Computed values

Task: estimate the PW91 result for the (110) surface of zinc-blende GaSb (F-43m) (13.2 Å film) (remark: doubtful: it includes the strain energy of another functional's geometry).
Answer: surface energy 0.48 J/m2

Q: What does PBEsol give for the rhombohedral ordered Sc₀.₅Al₀.₅N(10-10) surface (R-3m) (film 5.3 angstroms in thickness)?
A: The surface energy is 2.75 J/m2.

Task: estimate the rVV10 result for the (100) face of tetragonal LaCuOSe (lanthanum copper oxyselenide) (P4/nmm) (film 6.1 angstroms in thickness) (remark: doubtful: it includes the strain energy of another functional's geometry).
Answer: surface energy 0.95 J/m2

Q: What does rev-vdW-DF2 give for the rhombohedral CaGa₂As₂(11-20) surface (R-3m) (film 4.0 angstroms in thickness) (remark: doubtful: it includes the strain energy of another functional's geometry)?
A: The surface energy is 0.70 J/m2.

Task: estimate the PBEsol result for the (111) surface of L12 TiCo3 (Pm-3m) (6.1 Å film).
Answer: surface energy 2.65 J/m2

Q: What does PBEsol give for the (001) face of cubic Cu (copper) (Fm-3m) (film 10.7 angstroms in thickness)?
A: The surface energy is 1.77 J/m2.
When Cu (Fm-3m) is measured, the mean surface energy is 1.6 J/m² (solid just below melting point, approximate).

Q: What does WC give for the (010) face of orthorhombic SnS (stannous sulfide) (Pnma) (film 4.0 angstroms in thickness) (remark: doubtful: it includes the strain energy of another functional's geometry)?
A: The surface energy is 0.43 J/m2.

Q: What does revPBE+D3(BJ) give for the hexagonal SrAgAs(11-20) surface (P6₃/mmc) (film 8.9 angstroms in thickness) (remark: doubtful: it includes the strain energy of another functional's geometry)?
A: The surface energy is 1.30 J/m2.

Task: estimate the PET-OMat-S (machine-learned potential) result for the orthorhombic AgBiS(010) surface (Pnma) (film 6.6 angstroms in thickness).
Answer: surface energy 0.18 J/m2

Q: What does WC give for the (111) face of cuprite (dicopper oxide) (film 9.8 angstroms in thickness) (remark: doubtful: it includes the strain energy of another functional's geometry)?
A: The surface energy is 1.20 J/m2.

Q: What does PBE give for the orthorhombic Ta₂NbC₃(010) surface (Immm) (film 8.9 angstroms in thickness) (remark: doubtful: it includes the strain energy of another functional's geometry)?
A: The surface energy is 1.55 J/m2.

Task: estimate the PBE result for the zinc-blende indium monophosphide(110) surface (film 8.4 angstroms in thickness).
Answer: surface energy 0.58 J/m2
When it is measured, the surface energy is 0.86 J/m² (single crystal, (110) face, indentation bend fracture).

Task: estimate the PBEsol result for the rock-salt scandium monobismuthide(001) surface (film 8.9 angstroms in thickness).
Answer: surface energy 0.60 J/m2

Task: estimate the PBE result for the (11-20) surface of MoP (P-6m2) (8.1 Å film).
Answer: surface energy 2.40 J/m2

Q: What does PET-MAD-S 1.6 (machine-learned potential) give for the (11-20) surface of Cd2AsBr (P3m1) (9.0 Å film)?
A: The surface energy is 0.22 J/m2.

Q: What does PBEsol give for the (001) surface of rock-salt HfC (Fm-3m) (7.0 Å film) (remark: doubtful: it includes the strain energy of another functional's geometry)?
A: The surface energy is 2.01 J/m2.
Experiment gives HfC (phase not stated) a mean surface energy of 2.13 J/m² (1723 K, multiphase equilibrium).

Task: estimate the r²SCAN result for the (001) surface of LiNbO3 (C2/c) (14.7 Å film).
Answer: surface energy 2.31 J/m2

Q: What does PBE give for the monoclinic ordered Hf₀.₅Zr₀.₅O₂(001) surface (P2₁) (film 15.6 angstroms in thickness) (remark: doubtful: it includes the strain energy of another functional's geometry)?
A: The surface energy is 2.16 J/m2.

Task: estimate the PBE result for the orthorhombic ordered Mg₀.₅Zn₀.₅O(100) surface (Cmmm) (film 15.5 angstroms in thickness) (remark: doubtful: it includes the strain energy of another functional's geometry).
Answer: surface energy 3.00 J/m2

Task: estimate the rev-vdW-DF2 result for the orthorhombic TiNbSi₄(110) surface (F222) (film 6.3 angstroms in thickness) (remark: doubtful: it includes the strain energy of another functional's geometry).
Answer: surface energy 2.60 J/m2

Q: What does PBE give for the B20 cobalt monosilicide(001) surface (P2₁3) (film 17.7 angstroms in thickness)?
A: The surface energy is 1.91 J/m2.

Q: What does PET-OMat-S (machine-learned potential) give for the trigonal GaBSb₂(11-20) surface (P3m1) (film 7.9 angstroms in thickness)?
A: The surface energy is 0.36 J/m2.

Q: What does EAM (force field) give for the (10-10) face of rhombohedral NiAl (nickel monoaluminide) (R-3m) (film 4.7 angstroms in thickness)?
A: The surface energy is 1.83 J/m2.

Q: What does LDA give for the (11-20) surface of SnCSi6 (R3m) (11.2 Å film) (remark: doubtful: it includes the strain energy of another functional's geometry)?
A: The surface energy is 1.06 J/m2.

Q: What does LDA give for the monoclinic Cu₃In₂AlO₆(010) surface (C2/m) (film 4.8 angstroms in thickness) (remark: doubtful: it includes the strain energy of another functional's geometry)?
A: The surface energy is 1.28 J/m2.

Task: estimate the PBE result for the (001) face of cubic Ag (metallic silver) (Fm-3m) (film 8.1 angstroms in thickness) (remark: doubtful: it includes the strain energy of another functional's geometry).
Answer: surface energy 0.79 J/m2
In the lab, Ag (Fm-3m) shows a mean surface energy of 1.14 J/m² (crystal-vapour).

Q: What does SevenNet-0 (machine-learned potential) give for the trigonal RhCo₂(10-10) surface (P-3m1) (film 4.5 angstroms in thickness)?
A: The surface energy is 2.17 J/m2.

Task: estimate the PET-OMat-S (machine-learned potential) result for the rock-salt yttrium monoantimonide(001) surface (Fm-3m) (film 12.2 angstroms in thickness).
Answer: surface energy 0.52 J/m2

Q: What does PBEsol+D3(BJ) give for the orthorhombic Ga₃As₂Sb(010) surface (Imm2) (film 6.2 angstroms in thickness) (remark: doubtful: it includes the strain energy of another functional's geometry)?
A: The surface energy is 0.99 J/m2.

Q: What does SevenNet-l3i5 (machine-learned potential) give for the cubic TaAg₃(111) surface (Pm-3m) (film 9.6 angstroms in thickness)?
A: The surface energy is 0.88 J/m2.

Task: estimate the PBE result for the tetragonal AgFeAs(001) surface (P4/nmm) (film 12.2 angstroms in thickness) (remark: doubtful).
Answer: surface energy 0.67 J/m2

Q: What does PBE give for the rutile-type ruthenium oxide(100) surface (film 11.2 angstroms in thickness) (remark: doubtful: it includes the strain energy of another functional's geometry)?
A: The surface energy is 1.37 J/m2.